Calculated properties

We ran HSE06 hybrid DFT on NbSeI3 in C2/c and found that its theoretical energy gap is 1.50 eV.